## (101̄0) hexagonal GaCuLa₃S₇ surface (space group P6₃)
r²SCAN results
γ_surf: 0.46 J/m2

## Cs2Pa6As9 (space group P-31m), (0001) surface
PBE results
γ_surf: 0.19 J/m2

## NbRh (space group P4/mmm), (101) surface
r2SCAN+rVV10 results
γ_surf: 2.72 J/m2

## (1 1 1) tetragonal Ba₂LiI₅ surface (space group I4/mcm)
r2SCAN+rVV10 results
γ_surf: 0.26 J/m2